1. MoNb3W2 (Amm2): HSE06 computed band gap 0.00 eV
2. Ir4Ti (I4/m): PBEsol DOS near EF (about ±0.4 eV) 0.693 states/eV per atom, frequency of the highest optical mode at Γ in the computed cell 266.0 1/cm
3. CuNiScSn (F-43m): PBEsol elastic stiffness c44 77.75 GPa, direction-averaged Drude plasma frequency 3.882 eV, bulk resistivity × MFP, directional mean 15.57 10⁻¹⁶ Ω m², ν_VRH 0.332, polycrystalline P-wave velocity 4.997 km/s, transverse sound velocity vt of the polycrystalline aggregate 2.506 km/s
4. AuInSn (F-43m): PBEsol elastic Debye temperature θD 152.4 K
5. Ag2InSnSb2 (R3m): HSE06 lowest zone-center optical phonon frequency (negative if imaginary) 31.95 1/cm
6. ordered TiTa0.5Nb0.5C2 (P4mm): PET-MAD-S 1.6 (machine-learned potential) lowest zone-center optical phonon frequency (negative if imaginary) 117.7 1/cm
7. Ca2SeTe (R3m): PBEsol (remark: without LO-TO splitting) highest phonon wavenumber at q = 0 (without LO–TO splitting) 222 1/cm
8. AgAsCu2Te4 (I-42m): PET-MAD-S 1.6 (machine-learned potential) mean atomic volume 28.2 Å³ per atom
9. Co2Fe3Pd (P2/m): PET-OMat-S (machine-learned potential) frequency of the highest optical mode at Γ in the computed cell 278.7 1/cm
10. AsNbOs (F-43m): MACE-MPA-0 (machine-learned potential) polycrystalline P-wave velocity 4.980 km/s, transverse sound velocity vt of the polycrystalline aggregate 2.031 km/s, elastic Debye temperature θD 260.1 K
11. CScSeY (P-3m1): PBEsol (remark: doubtful) phonon-induced electrical resistivity parallel to the basal plane at room temperature 73.65 uOhm cm, ρph(300 K) along c 176.2 uOhm cm, dimensionless electron–phonon coupling λel-ph 0.215, electronic mean free path ℓ at room temperature 9.698 nm
12. HfIn5Pt4 (C2/m): vdW-DF2 (remark: doubtful: it includes the strain energy of another functional's geometry) E_f -0.31 eV per atom